* titanium(III) nitride: optB88-vdW single-crystal elastic constant C44 163.8 GPa, ν (Hill average) 0.227, polycrystalline longitudinal sound velocity 9.939 km s⁻¹, S-wave velocity of the polycrystalline material 5.906 km s⁻¹, Debye characteristic temperature from elastic data 916.0 K; vs experiment: C44 163 GPa (cubic), Poisson's ratio 0.25, longitudinal speed of sound 9.4 km/s (Brillouin scattering), transverse speed of sound 5.72 km/s (Brillouin scattering), Debye temperature 636 K (B1, calorimetric, computed per mole of metal atoms only, low-temperature specific heat)
* AuCuMn2Sb2 [Cm], +1% uniaxial strain along [001]: GGA-PBE density of states within about 0.4 eV of the Fermi energy 0.353 states/eV per atom, largest on-site spin moment 4.065 μ_B, ΔE vs. the undeformed cell 0.312 meV/atom, axial stress under uniaxial loading (tensile positive) 0.523 GPa
* Ag1 Cu4 Ni1 Sn2 [Amm2, #38]: GGA-PBEsol formation energy from the elements 0.0 eV per atom
* Hg1 S1 Se1 Zn1 [P3m1, #156], +1.6% (0001) biaxial strain, out-of-plane dimension fixed: HSE calculated smallest direct gap 0.783 eV
* Ag1 Cu1 Ge1 O3 [Pmm2, #25]: vdW-DF (remark: doubtful: it includes the strain energy of another functional's geometry) formation energy from the elements -0.8 eV per atom
* HfZrN2 [P-6m2], on the lattice of HfTiN2: GGA-PBE density of states within about 0.2 eV of the Fermi energy 0.243 states/eV per atom, average band velocity magnitude at E_F 6.642 10⁵ m/s
* nickel monosilicide [Pmmn, #59]: GGA-PBE density of states within about 0.2 eV of the Fermi energy 0.292 states/eV per atom, average band velocity magnitude at E_F 5.786 10⁵ m/s
* HfTiGe2Si2 [F222]: PET-OMAD-S (machine-learned potential) atomic volume 16 Å3/atom
* hafnium titanate [C2/m, #12], uniaxial [010] strain of +3%, laterally clamped: PET-OMAD-S (machine-learned potential) ΔE vs. the undeformed cell 10.33 meV/atom, axial stress under uniaxial loading (tensile positive) 8.252 GPa
* tantalum(III) nitride [P63/mmc, #194], with the lattice vectors of HfN: GGA-PBE density of states within about 0.2 eV of the Fermi energy 0.273 states/eV per atom
* Mo1 Na2 O6 Ti1 [R3, #146], +1.5% (0001) biaxial strain: GGA-PBEsol atomic volume 11 Å3/atom
* RuCu [Pm-3m]: PET-OMat-S (machine-learned potential) formation energy from the elements 0.4 eV per atom